[r²SCAN+rVV10] W3TaSSe7 [Cm, No. 8], neutral W-on-Se antisite defect (site 1 of 7), 24-atom simulation cell: mean outward NN displacement Δr around the defect = -0.193 Å, largest displacement magnitude among host-lattice atoms = 0.268 Å
[r²SCAN+rVV10] Zn4Cd4S7Se [P3m1, No. 156], Zn-site In (site 3 of 4), 1/12 substitution (remark: doubtful: the moment doesn't fit the electron count, so bands are partly filled on this k-mesh): calculated largest energy gap near the Fermi level = 1.242 eV, calculated HOMO-LUMO gap = 0.000 eV
[optB88-vdW] ZrMoSi [Pnma], (001) surface, 4.1 Å film: N(E) within ~0.2 eV of E_F = 1.029 states/eV per atom
[r2SCAN meta-GGA] Cd5Pb3S6Te2 [Cm, No. 8], S-site Se (site 2 of 6), 1/12 substitution: energy of substitution = 0.16 eV
[HSE06 hybrid DFT] AlNaFr2Cl6 [Fm-3m, No. 225] (remark: doubtful): hole effective mass m_h* harmonically averaged over directions = 2.067 m₀
[HSE06+D3(BJ)] ZrHf2S4Se2 [P-3m1, No. 164], neutral Zr-on-Hf antisite defect, relative to the pure elements, supercell of 36 atoms (remark: doubtful: it includes the strain energy of another functional's geometry): formation enthalpy = 0.05 eV
[GW (G0W0 from r²SCAN)] CdNaRbO2 [C2/c, No. 15]: calculated band gap E_g = 2.74 eV
[DFT-LDA] PbCdAsSb [Cm, No. 8]: N(E) within ~0.4 eV of E_F = 0.173 states/eV per atom